Computed values

crystal, case, theory, remark, result
CH₃CH(CH₂)CH₃ ligand transfer from adsorbed Ti(CH₃CH(CH₂)CH₃)F₃ to the Al-terminated γ-TiAl(110) surface to leave adsorbed TiF₃, -, rev-vdW-DF2, this method missed its lab check, activation energy from the adsorbed reactant 0.96 eV
reaction Sc(cyclo[CCHCHCHCH])Cp2* → ScCp2* + cyclo[CCHCHCHCH]* on Al/Sc-terminated Al3Sc(111), -, rev-vdW-DF2, this method missed its lab check; the surface itself rearranges, activation energy from the adsorbed reactant 0.75 eV
the reaction SiI* → I* + Si* on Si-terminated Mo3Si(110), -, r2SCAN+rVV10//rev-vdW-DF2, the same calculation in rev-vdW-DF2 missed its lab check; the saddle has no imaginary mode on a rigid slab; the saddle is mainly another motion than the bond's breaking, activation energy from the adsorbed reactant 0.16 eV
AlH₂F(a) → AlHF(a) + H(a) on NiAl(110)-Al/Ni, -, rev-vdW-DF2, this method missed its lab check, activation energy from the adsorbed reactant 0.09 eV; apparent activation energy relative to the gas-phase reactant -1.91 eV
the reaction TaBr3* → TaBr2* + Br* on N-terminated ε-TaN(10-11), -, r2SCAN+rVV10//rev-vdW-DF2, the same calculation in rev-vdW-DF2 missed its lab check, activation energy from the adsorbed reactant 0.18 eV
reaction Cu(hfac)2* → Cu(hfac)* + hfac* on Al-terminated θ-CuAl2(001), hfac: hexafluoroacetylacetonate, RPBE//rev-vdW-DF2, it probably has a faster way to split, activation energy from the adsorbed reactant 0.29 eV; apparent activation energy relative to the gas-phase reactant -2.99 eV
formation of Ru(CH₃C(O)CHC(CH₂)O)(acac)* and H* from Ru(acac)2* on Ru(10-15), acac: acetylacetonate, RPBE//rev-vdW-DF2, -, activation energy from the adsorbed reactant 0.56 eV
CH₃CH₂C* dissociation to CH₃CHC* and H* on Mo/Si-terminated t-MoSi₂(110), -, r2SCAN+rVV10//rev-vdW-DF2, the same calculation in rev-vdW-DF2 missed its lab check, activation energy from the adsorbed reactant 0.61 eV